Simulation summary

[r2SCAN+rVV10] PtNa in P6_3/mmc, hexagonal: cell volume per atom = 19 A^3/atom
[DFT (r2SCAN)] W2Li2P3Cl in R-3m, rhombohedral: cell volume per atom = 15 A^3/atom
[hybrid DFT (HSE06)] K2Ti5O8N2 in Cm: calculated energy gap = 3.3 eV
[DFT (PBE)] PdCs2Cl4 in P4/mmm, tetragonal: ρ = 3.10 g/cc, ΔE vs. competing phases = -47 meV per atom, cohesive energy = 3.01 eV per atom [expt.: density = 3.39 g/cm³ (tetragonal)]
[HSEsol] LiCd2AlS4 in I-4: calculated E_g^dir = 3.40 eV, ρ = 3.70 g/cc, ΔE vs. competing phases = 4 meV per atom
[AFQMC on cohesion (with the RPA's size correction)] Mg2BaO3 in Immm, orthorhombic: auxiliary-field QMC cohesive energy E_coh = 5.12 eV per atom, correlation fraction of the cohesive energy (E_coh^corr/E_coh) = 34 %
[DFT (r2SCAN)] Al2NiYSi in Cmmm, orthorhombic: cell volume per atom = 18 A^3/atom
[r2SCAN, of the electrons alone] MgBaF4 in Cmc2_1, orthorhombic: optical index n = 1.492, birefringence Δn = 0.028 [expt.: refractive index = 1.4604 (single crystal, middle principal value)]
[r2SCAN+rVV10] Zn2WCs2As4 in P4_2/mcm, tetragonal: K_0 = 34 GPa
[DFT (r2SCAN)] V3MgCu4KO13 in P2_1/m, monoclinic: mean discharge potential against lithium with a lower cut-off of 1.5 V = 2.96 V, specific capacity for lithium down to 1.5 V = 316 mAh/g, relative volume change upon reaction with lithium down to 1.5 V = 27 %, theoretical Cu redox share of the capacity, assuming full reduction = 100 %
[HSEsol] orthorhombic Cu2BaS2: calculated E_g^dir = 1.96 eV, ρ = 5.82 g/cc, ΔE vs. competing phases = -38 meV per atom [expt.: band gap = 2.3 eV (α)]
[DFT (r2SCAN)] CuMgSi in P4/nmm, tetragonal: magnetic moment = 0.0 μB per atom